{"compound": "zinc-blende GaN", "space_group": "F-43m", "system": "Sb substituting for Ga, 1 in 16", "method": "GGA-PBEsol", "substitutional energy [eV]": 4.43}
{"compound": "Pb6Cd2TeSSe6", "space_group": "I4mm", "method": "GGA-PBEsol", "remark": "doubtful: the cell and its end members may not have kept one structure", "ΔH_mix relative to Pb3CdSSe3 (P4mm) and Pb3CdTeSe3 (P4mm) [meV/atom]": 4.868}
{"compound": "Nb8MoRh7", "space_group": "Cmmm", "system": "far configuration", "method": "GGA-PBEsol", "density of states within about 0.4 eV of the Fermi energy [states/eV per atom]": 0.853}
{"compound": "W2Mo5CrN8", "space_group": "P3m1", "method": "PET-OMat-S (machine-learned potential)", "elastic constant C44 [GPa]": 190.5, "polycrystalline Poisson's ratio ν (Hill average)": 0.252}
{"compound": "K2TiBr4I2", "space_group": "C2/m", "system": "(001)-oriented surface, slab thickness = 12.5 Å", "method": "TPSS", "ionization potential [eV]": 6.07}
{"compound": "EuZnSbF", "system": "(100) film, ca. 8 Å thick", "method": "GGA-PBEsol", "max. atomic spin moment ms [μ_B]": 6.724}
{"compound": "AuCu5", "space_group": "P-62m", "system": "(10-10) surface, 11.7 Å film", "method": "r²SCAN", "electron work function [eV]": 4.38}
{"compound": "Ba2AuSb", "space_group": "Fm-3m", "method": "HSE", "mean atomic volume [Å3/atom]": 35.4}
{"compound": "Cs3Rb2CuSb2", "space_group": "R-3m", "method": "BLYP", "E_f [eV per atom]": -0.54}
{"compound": "AgPb2ClBr4", "space_group": "C2/m", "system": "(100)-oriented surface, slab thickness = 5.9 Å", "method": "r²SCAN", "conduction band minimum below the vacuum level [eV]": 3.55}
{"compound": "Y3Co2Sn3", "space_group": "P-1", "method": "HSE12", "density of states within about 0.4 eV of the Fermi energy [states/eV per atom]": 0.380}
{"compound": "Au3Cu5Sn8", "space_group": "P3m1", "system": "neutral Sn vacancy (site 6 of 8), 48-atom cell, from the pure elements", "method": "HSE", "remark": "doubtful: it includes the strain energy of another functional's geometry", "defect formation energy [eV]": 1.12}
{"compound": "HfAuAl", "space_group": "P-6m2", "system": "(11-20)-oriented surface, slab thickness = 11.0 Å", "method": "HSE", "electron work function [eV]": 4.60}
{"compound": "V2Al3", "space_group": "P4/m", "system": "In substituting for Al (next to 6 Al and 6 V), 1 in 18", "method": "r²SCAN", "density of states within about 0.4 eV of the Fermi energy [states/eV per atom]": 0.646}
{"compound": "Ti2CuAl3", "space_group": "P63/mmc", "system": "(10-10)-oriented surface, slab thickness = 4.4 Å", "method": "r2SCAN+D3(BJ)", "net spin moment [μB/atom]": 0.37}
{"compound": "FeSb2O6", "space_group": "P42/mnm", "system": "(100)-oriented surface, slab thickness = 4.7 Å", "method": "GGA-PBEsol", "surface formation energy [J m-2]": 1.08}
{"compound": "TiPdPb", "space_group": "F-43m", "system": "Sb_Pb defect, 1 in every 8 substituted", "method": "HSE", "remark": "doubtful: it includes the strain energy of another functional's geometry", "substitutional energy [eV]": -0.74}
{"compound": "NiAuIn2", "space_group": "P-3m1", "system": "(10-10)-oriented surface, slab thickness = 3.6 Å", "method": "BEEF-vdW", "density of states within about 0.2 eV of the Fermi energy [states/eV per atom]": 0.560}
{"compound": "HfFePd6", "space_group": "P63/mmc", "system": "V_Hf^0 defect, 32-site supercell", "method": "GGA-PBEsol", "density of states within about 0.4 eV of the Fermi energy [states/eV per atom]": 0.816, "spin polarization near the Fermi level [%]": -14.73, "total magnetization of the cell [μ_B]": 16, "max. atomic spin moment ms [μ_B]": 3.372}
{"compound": "Pt7Cu", "space_group": "Fm-3m", "system": "Pb substituting for Pt (next to 2 Cu and 10 Pt), 1.79% Pb", "method": "r²SCAN", "length of lattice vector a [angstrom]": 7.826, "⟨d⟩ from the doped site to its 12 NNs [angstrom]": 2.807, "relative change in volume per atom [%]": 0.720}
{"compound": "La6Sn2NO", "space_group": "Fm-3m", "system": "C_O defect, 1 in every 4 substituted", "method": "r²SCAN", "substitutional energy [eV]": 5.48}
{"compound": "CoSi4", "space_group": "P3121", "system": "V_Co^0 defect, 30-atom cell, Si-rich growth conditions", "method": "optPBE-vdW", "defect formation energy [eV]": 2.67}
{"compound": "Ti2GeO6", "space_group": "C2/c", "method": "HSEsol", "calculated band gap [eV]": 5.50}
{"compound": "GeSbTe3", "system": "As_Ge defect in a sheet, 25% As substitution", "method": "HISS", "remark": "doubtful", "density of states within about 0.4 eV of the Fermi energy [states/eV per atom]": 0.349}